Calculated properties

We ran HSE12s on the (100) surface of Mg3S2Se [Immm] (9.3 Å film) and found that its ionisation energy is 5.53 eV.
We ran DFT-PBEsol on palladium incorporated on the magnesium sublattice (Pd<sub>Mg</sub>) in MgO<sub>2</sub> [Pa-3] (1 in 16) and found that its net spin magnetic moment per cell is 2 Bohr magnetons and its largest atomic spin magnetic moment is 1.177 Bohr magnetons.
When an isolated sheet of monoclinic GaTe (1 layer) is calculated with DFT (LDA), the electron effective mass m* is 0.27 mₑ.
When a neutral La-on-Ag antisite in La2AgSi [P21/m] (32-atom cell, from the pure elements) is calculated with DFT-r2SCAN, the E<sub>f</sub> is 0.65 eV.
We ran DFT-PBEsol on the (110) face of Ag<sub>4</sub>Zn<sub>5</sub>Al [P4/mmm] (3.9 Å film) (remark: doubtful) and found that its density of states N(E) averaged over approximately E<sub>F</sub> ± 0.2 eV is 0.300 states/eV per atom.
When manganese on a lattice site (Mn<sub>W</sub>) (12-fold site) in A15 W (1 in 32) is calculated with AM05 (remark: doubtful: it includes the strain energy of another functional's geometry), the ΔE<sub>sub</sub> is 0.14 eV.
When the (001) face of MgCuP [P4/nmm] (12.2 Å film) is calculated with DFT-HSE06, the nearest-neighbor distance averaged over all atoms is 2.528 angstrom, the slab thickness d between the centres of the outermost atoms is 10.05 angstrom and the min. internuclear distance is 2.438 angstrom.
We ran DFT-r2SCAN on the (100) face of K<sub>2</sub>PtH<sub>4</sub> [P4<sub>2</sub>/mnm] (13.9 Å film) and found that its computed lowest direct bandgap is 3.380 eV.
We ran SCAN+rVV10 on the (100) face of Sn<sub>2</sub>HgBi<sub>2</sub> [P-1] (17.6 Å film) (remark: doubtful: it includes the strain energy of another functional's geometry) and found that its surface formation energy is 0.64 J/m².
When Pt4Al3In3 [Cm] is calculated with DFT-r2SCAN, the density of states N(E) averaged over approximately E<sub>F</sub> ± 0.4 eV is 0.188 states/eV per atom and the excess enthalpy over a mechanical mixture of P-3m1 Pt<sub>2</sub>In<sub>3</sub> and P-3m1 Pt<sub>2</sub>Al<sub>3</sub> is 39.46 meV/atom.
We ran GAM on the (010) surface of α-PbO2 [Pbcn] (11.9 Å film) and found that its electron affinity (EA) is 6.89 eV.
When a neutral vacant gallium site (Va<sub>Ga</sub>) (4-fold site) in MgZnGa<sub>4</sub>O<sub>8</sub> [C2/m] (28-atom cell, from the pure elements) is calculated with SevenNet-0 (machine-learned potential), the E<sub>f</sub> is 8.80 eV.
When the (010) face of Sc<sub>2</sub>Ag<sub>2</sub>SnS<sub>6</sub> [C2/m] (5.6 Å film) is calculated with DFT-HSE06, the computed band gap is 1.91 eV.
When the (110) face of WMo<sub>2</sub>Cr [P4/mmm] (8.7 Å film) is calculated with MS-PBEl, the density of states N(E) averaged over approximately E<sub>F</sub> ± 0.2 eV is 0.899 states/eV per atom.
When a (110)-oriented film of CaYIr (about 7 Å thick) is calculated with vdW-DF2, the ionisation energy is 2.68 eV.
We ran r²SCAN+rVV10 on mercury incorporated on the zinc sublattice (Hg<sub>Zn</sub>) (site 3 of 4) in Zn<sub>4</sub>S<sub>3</sub>Se [R3m] (1 in 16) and found that its ΔE<sub>sub</sub> is 1.65 eV.
When the (100) face of LaIrSbO [P4/nmm] (12.6 Å film) is calculated with DFT-PBEsol, the work function is 3.55 eV.
When a neutral tantalum antisite on the tungsten site (Ta<sub>W</sub>) in TaW<sub>2</sub> [I4/mmm] (27-atom cell) is calculated with OFR2, the density of states N(E) averaged over approximately E<sub>F</sub> ± 0.4 eV is 0.521 states/eV per atom.
When bismuth incorporated on the titanium sublattice (Bi<sub>Ti</sub>) (site 2 of 3) in Ti<sub>10</sub>Ga<sub>6</sub>N [P-31m] (1 in 20) is calculated with DFT-HSE06 (remark: doubtful: it includes the strain energy of another functional's geometry), the ΔE<sub>sub</sub> is 1.86 eV.
When the (0001) face of Na<sub>2</sub>Li<sub>2</sub>PbSb<sub>2</sub> [R-3m] (8.4 Å film) is calculated with DFT-HSE06, the computed band gap is 1.09 eV.
When phosphorus incorporated on the selenium sublattice (P<sub>Se</sub>) (site 2 of 4) in InGa<sub>3</sub>Se<sub>4</sub> [Pmm2] (1 in 16) is calculated with HSE06+D3(BJ) (remark: doubtful: the moment doesn't fit the electron count, so bands are partly filled on this k-mesh), the computed largest gap near E<sub>F</sub> is 1.021 eV, the computed energy gap between occupied and unoccupied states is 0.000 eV, the net spin magnetic moment per cell is 0.500 Bohr magnetons and the largest atomic spin magnetic moment is 0.138 Bohr magnetons.
We ran DFT-r2SCAN on N substituting for Sn (next to 2 Si and 2 Sn) in SiSn [P1] (1 in 16) and found that its cell length a is 4.090 angstrom, its lattice parameter b is 7.275 angstrom, its c-axis lattice parameter is 7.291 angstrom, its mean dopant-site bond length (CN = 4) is 2.245 angstrom and its ΔV<sub>atom</sub>/V<sub>atom</sub> is -5.180 %.
We ran r²SCAN+rVV10 on Hg substituting for Zn (site 1 of 2) in MgCd4Zn2Te7 [Imm2] (1 in 4) (remark: doubtful: it includes the strain energy of another functional's geometry) and found that its ΔE<sub>sub</sub> is 0.69 eV.
When a (001)-oriented film of Ni<sub>4</sub>Au<sub>2</sub>Si<sub>7</sub> (about 8 Å thick, with Pd for the outermost Ni) is calculated with DFT (LDA), the density of states N(E) averaged over approximately E<sub>F</sub> ± 0.2 eV is 0.402 states/eV per atom.
We ran DFT-r2SCAN on Nb substituting for Cr in V7Cr [I4/mmm] (1 in 4) and found that its cell length a is 4.217 angstrom, its c-axis lattice parameter is 11.89 angstrom, its mean dopant-site bond length (CN = 8) is 2.644 angstrom and its ΔV<sub>atom</sub>/V<sub>atom</sub> is 1.731 %.
When zinc incorporated on the manganese sublattice (Zn<sub>Mn</sub>) in Ti<sub>2</sub>MnIr<sub>2</sub>CoAl<sub>2</sub> [P-4m2] (1 in 4) is calculated with DFT-PBEsol, the density of states N(E) averaged over approximately E<sub>F</sub> ± 0.4 eV is 0.439 states/eV per atom, the spin polarization near the Fermi level is 30.84 %, the net spin magnetic moment per cell is 1.425 Bohr magnetons and the largest atomic spin magnetic moment is 0.662 Bohr magnetons.
When the (11-20) face of RuTlTeO<sub>6</sub> [P312] (10.5 Å film) is calculated with DFT-PBEsol, the net magnetic moment μ is 0.00 Bohr magnetons per atom.
We ran DFT-r2SCAN on TiVO<sub>3</sub> [P2<sub>1</sub>/m] and found that its net magnetic moment μ is 0.06 Bohr magnetons per atom.
When V<sub>3</sub>CrRh<sub>20</sub> [Fmm2] is calculated with SevenNet-0 (machine-learned potential), the bulk modulus is 244 GPa.
When Ga<sub>2</sub>SeS [Cm] is calculated with DFT (LDA), the enthalpy of formation is -0.66 eV/atom.
We ran HISS on an isolated sheet of WMoS<sub>2</sub>Te<sub>2</sub> and found that its computed largest gap near E<sub>F</sub> is 1.610 eV and its computed energy gap between occupied and unoccupied states is 1.610 eV.
We ran SCAN on nitrogen incorporated on the sulfur sublattice (N<sub>S</sub>) in a sheet of GeS (11.1% N) (remark: doubtful: a missing or small moment may come from starting with too little spin, or none) and found that its work function is 6.08 eV.